Within B2GP-PLYP-D3(BJ)//ωB97X-D3(BJ), the gas-phase dissociative ionization e⁻ + Et2S → CH3CHSCH2CH3⁺ + H + 2 e⁻ (parent molecule: diethyl sulfide) (remark: not checked against measurements) is found to have a minimum energy thermochemically required for the reaction at 0 K of 10.10 eV. Within ωB97M-V//ωB97X-D3(BJ), the gas-phase dissociative ionization e⁻ + MoCp2(OMe) → MoCp(OMe)⁺ + Cp + 2 e⁻ (remark: not checked against measurements) is found to have a minimum energy thermochemically required for the reaction at 0 K of 9.23 eV. Within CCSD(T)//ωB97X-D3(BJ), the dissociative attachment of a free electron to SnCl2Br2 (gas phase, products SnCl2Br⁻ and Br) (remark: not checked against measurements) is found to have a minimum energy thermochemically required for the reaction at 0 K of -1.08 eV. Within B2GP-PLYP-D3(BJ)//ωB97X-D3(BJ), the gas-phase ion-pair formation e⁻ + SnH3(NMe2) → SnH3⁻ + NMe2⁺ + e⁻ (remark: not checked against measurements; a ground state's spin is unsure; the ion is taken intact, though it has a lower isomer) is found to have a minimum energy thermochemically required for the reaction at 0 K of 9.57 eV. Within r2SCAN-D4//ωB97X-D3(BJ), the gas-phase dissociative electron attachment e⁻ + Pt(C2H4)(CO)3 → Pt(C2H4)(CO)2⁻ + CO (remark: not checked against measurements) is found to have a minimum energy thermochemically required for the reaction at 0 K of -0.24 eV. Within CCSD(T)//ωB97X-D3(BJ), the SiCl2(O2CH) + Cl⁻ channel of DEA to gaseous SiCl3(O2CH) (remark: not checked against measurements) is found to have a minimum energy thermochemically required for the reaction at 0 K of 1.26 eV. Within ωB97M-V//ωB97X-D3(BJ), the gas-phase dissociative electron attachment e⁻ + C6H5Br → C6H4Br (SMILES Brc1[c]cccc1) + H⁻ (parent molecule: bromobenzene) (remark: not checked against measurements) is found to have a minimum energy thermochemically required for the reaction at 0 K of 4.12 eV. Within r2SCAN-D4//ωB97X-D3(BJ), the Si(OSiH3) + F⁻ channel of DEA to gaseous SiF(OSiH3) (remark: not checked against measurements) is found to have a minimum energy thermochemically required for the reaction at 0 K of 3.17 eV. Within B2GP-PLYP-D3(BJ)//ωB97X-D3(BJ), the gas-phase dissociative electron attachment e⁻ + SrCp2 → SrCp⁻ + Cp (remark: not checked against measurements) is found to have a minimum energy thermochemically required for the reaction at 0 K of 3.18 eV. Within r2SCAN-D4//ωB97X-D3(BJ), the gas-phase electron-impact dissociative ionization PBr + e⁻ → Br⁺ + P + 2e⁻ (remark: not checked against measurements) is found to have a minimum energy thermochemically required for the reaction at 0 K of 14.76 eV. the gas-phase dissociative electron attachment e⁻ + WF6(NMe3) → WF6⁻ + NMe3 was studied in PBE0-D3(BJ)//ωB97X-D3(BJ) (remark: not checked against measurements), where its minimum energy thermochemically required for the reaction at 0 K equals -2.58 eV. Within r2SCAN-D4//ωB97X-D3(BJ), the appearance of F⁺ from gaseous HfF(NH2) under electron impact (co-products: Hf(NH2) + 2 e⁻) (remark: not checked against measurements; the spin-orbit correction may lower a closed shell slightly too much) is found to have a minimum energy thermochemically required for the reaction at 0 K of 24.45 eV.